Formula	Space group	System	Theory	Remark	Total spin moment per cell [μ_B]	Maximum site-projected spin moment [μ_B]
Ag1 C1 N1 O1	R-3, no. 148	Cd on the Ag site (Cd_Ag), dopant: Cd, 8.33%	r2SCAN meta-GGA	-	1	0.177
F4 H5 In1 N1 O1	P-1, no. 2	neutral H-site vacancy (V_H) (site 3 of 5), supercell of 24 atoms	DFT (PBEsol)	-	1	0.535
Cs1 F6 Ga1 Sn1	P1, no. 1	neutral F-site vacancy (V_F) (site 6 of 6), supercell of 27 atoms	DFT (PBEsol)	-	1	0.124
Hf1 S1 Se1	P1, no. 1	Sb on the Se site (Sb_Se) (site 1 of 5), 1 of 10 replaced	DFT (PBEsol)	doubtful	0.277	0.125
2H delafossite copper aluminum oxide	-	Fe on the Cu site (Fe_Cu), 1 of 8 replaced	r2SCAN meta-GGA	-	3	2.796
Fe3 Li4 Nb1 O12	P2, no. 3	Ru on the Fe site (Ru_Fe) (site 2 of 3), 1 of 6 replaced	DFT (PBEsol)	not the ground state; doubtful	12	2.111
Ba2 La1 Nb1 O6	R-3, no. 148	neutral Nb-on-Ba antisite (Nb_Ba), supercell of 30 atoms	DFT (PBEsol)	doubtful: the moment doesn't fit the electron count, so bands are partly filled on this k-mesh	0.758	0.349
IrIn2BiO8	Cmmm	neutral O vacancy (next to 1 Bi and 2 In), 24-atom cell	r²SCAN+D3(BJ)	not the ground state	4	0.905